Compound	Space group	System	Theory	Remark	Result
tetragonal intermetallic SrScPd2Al	I-4m2, #119	-	DFT-HSE06	-	density of states within about 0.2 eV of the Fermi level 0.519 states/eV per atom
rhombohedral intermetallic Ni3Sn2	R-3m, #166	(10-11)-oriented surface, d_slab = 4.4 Å	DFT (LDA)	-	density of states within about 0.2 eV of the Fermi level 1.092 states/eV per atom
hexagonal scandium rhodium aluminum silicide Sc3RhAl3Si2	P-62m, #189	-	vdW-DF3-opt2	-	density of states within about 0.2 eV of the Fermi level 0.346 states/eV per atom
monoclinic intermetallic RhPtPd4	C2/m, #12	(001)-oriented surface, d_slab = 8.4 Å	DFT-HSE06	-	density of states within about 0.2 eV of the Fermi level 1.145 states/eV per atom
rhombohedral MnNiSTe	R3m, #160	2D sheet, 3-layer stack	DFT (LDA)	-	density of states within about 0.2 eV of the Fermi level 0.576 states/eV per atom; spin polarisation near the Fermi level 39.00 %; largest spin moment on one atom 3.458 μB
monoclinic HfSbSe4	C2/m, #12	-	optB88-vdW	-	density of states within about 0.2 eV of the Fermi level 0.451 states/eV per atom; shear modulus (Hill average) 15.89 GPa; Young's modulus (Hill average) 40.91 GPa; Poisson's ratio (Hill average) 0.287
LaSc5Zn4	P4/mmm	(101) surface, 9.8 Å film	vdW-DF3-opt2	-	density of states within about 0.2 eV of the Fermi level 1.323 states/eV per atom
intermetallic NiAu2Zn2	-	(001)-oriented film, thickness t ≈ 11 Å (ordered-cell indices), Cu substitution at the outermost Zn sites	DFT-r2SCAN	-	density of states within about 0.2 eV of the Fermi level 0.381 states/eV per atom
Au3AgSn3	R-3	(0001) surface, 11.5 Å film	DFT-PBEsol	doubtful	density of states within about 0.2 eV of the Fermi level 0.342 states/eV per atom
Y4RuPt3	P4/mmm	(110) surface, 12.1 Å film	optPBE-vdW	-	density of states within about 0.2 eV of the Fermi level 0.627 states/eV per atom
trigonal lithium manganese iridium oxide LiMnIrO6	P312, #149	-	DFT-HSE06	doubtful: the run may have ended in a false, metastable or unconverged electronic or spin state	density of states within about 0.2 eV of the Fermi level 0.088 states/eV per atom; spin polarisation near the Fermi level -98.71 %; largest spin moment on one atom 2.626 μB
monoclinic tin bismuth selenide SnBiSe3	P2_1/m, #11	(010)-oriented surface, d_slab = 6.0 Å	MS1	-	density of states within about 0.2 eV of the Fermi level 0.343 states/eV per atom
hexagonal calcium palladium gallium germanide Ca3PdGa3Ge2	P-62m, #189	(10-10)-oriented surface, d_slab = 17.9 Å	WC	-	density of states within about 0.2 eV of the Fermi level 0.473 states/eV per atom
tetragonal intermetallic Pt5Ag4	I4/mmm, #139	(110)-oriented surface, d_slab = 12.0 Å	SG4	-	density of states within about 0.2 eV of the Fermi level 0.882 states/eV per atom
tetragonal copper phosphide Cu2P	P4/nmm, #129	(100)-oriented surface, d_slab = 10.9 Å	vdW-DF-C09	-	density of states within about 0.2 eV of the Fermi level 0.346 states/eV per atom
intermetallic MgGa2	-	(0001)-oriented film, with a thickness of about 10 Å	rVV10	doubtful	density of states within about 0.2 eV of the Fermi level 0.448 states/eV per atom
cubic intermetallic La2IrPd	Fm-3m, #225	(110)-oriented surface, d_slab = 7.6 Å	DFT-r2SCAN	doubtful	density of states within about 0.2 eV of the Fermi level 0.581 states/eV per atom
tetragonal tantalum tungsten silicide Ta2WSi2	P4/mbm, #127	(100)-oriented surface, d_slab = 13.1 Å	DFT-HSE06	-	density of states within about 0.2 eV of the Fermi level 0.292 states/eV per atom
WVO4	Pbcn	(010) surface, 11.0 Å film	WC	not the ground state	density of states within about 0.2 eV of the Fermi level 0.541 states/eV per atom; spin polarisation near the Fermi level 25.29 %; largest spin moment on one atom 2.396 μB
intermetallic Fe4IrAl5	-	(110)-oriented film, around 8 angstroms thick, outermost aluminum swapped out for gallium	HSE12	-	density of states within about 0.2 eV of the Fermi level 0.149 states/eV per atom; spin polarisation near the Fermi level 43.55 %; largest spin moment on one atom 3.088 μB
tetragonal intermetallic BaAu2GaAl	P4/nmm, #129	-	DFT-r2SCAN	-	density of states within about 0.2 eV of the Fermi level 0.550 states/eV per atom
cubic rhodium gallium antimonide RhGaSb	F-43m, #216	-	r2SCAN+rVV10	-	density of states within about 0.2 eV of the Fermi level 0.382 states/eV per atom; mean Fermi velocity 7.957 10⁵ m/s
cubic intermetallic MgRhCuSn	F-43m, #216	(110)-oriented surface, d_slab = 4.4 Å	DFT-HSE06	doubtful	density of states within about 0.2 eV of the Fermi level 0.505 states/eV per atom
monoclinic calcium oxide CaO4	P2/m, #10	-	DFT-PBEsol	-	density of states within about 0.2 eV of the Fermi level 0.881 states/eV per atom; shear modulus (Hill average) 21.25 GPa; Young's modulus (Hill average) 55.05 GPa; Poisson's ratio (Hill average) 0.296; longitudinal speed of sound in a polycrystal 5.168 km/s; transverse speed of sound in a polycrystal 2.784 km/s
orthorhombic intermetallic TiTa	Cmmm, #65	-	DFT-HSE06	-	density of states within about 0.2 eV of the Fermi level 1.097 states/eV per atom
hexagonal silver telluride Ag3Te	P6_3/mmc, #194	(11-20)-oriented surface, d_slab = 9.2 Å	DFT-r2SCAN	-	density of states within about 0.2 eV of the Fermi level 0.240 states/eV per atom
Y3Au2Zn	P4/mmm	(110) surface, 10.1 Å film	DFT-HSE06	-	density of states within about 0.2 eV of the Fermi level 0.623 states/eV per atom
tetragonal intermetallic Ba2Cd	I4/mmm, #139	(110)-oriented surface, d_slab = 8.9 Å	DFT-HSE06	-	density of states within about 0.2 eV of the Fermi level 0.965 states/eV per atom
tetragonal intermetallic Co2PtAl3	P4/mmm, #123	(101)-oriented surface, d_slab = 10.7 Å	HISS	-	density of states within about 0.2 eV of the Fermi level 0.195 states/eV per atom
rhombohedral intermetallic MgYPd4Sn2	R-3m, #166	(10-10)-oriented surface, d_slab = 5.3 Å	DFT-r2SCAN	-	density of states within about 0.2 eV of the Fermi level 0.454 states/eV per atom
orthorhombic intermetallic Ta3Pd	Cmmm, #65	-	DFT (LDA)	-	density of states within about 0.2 eV of the Fermi level 0.958 states/eV per atom; mean Fermi velocity 4.028 10⁵ m/s
tetragonal intermetallic Y4RuCu3	P4/mmm, #123	-	r2SCAN+SOC	-	density of states within about 0.2 eV of the Fermi level 0.631 states/eV per atom